Simulation summary

crystal; symmetry; case; method; remark; energy relative to the P3m1 order with 25% unlike pairs [meV/atom]
Ga4TeSe2S; P3m1, #156; P3m1 order with 0% unlike pairs; PET-MAD-S 1.6 (machine-learned potential); doubtful: it includes the strain energy of another functional's geometry; -0.887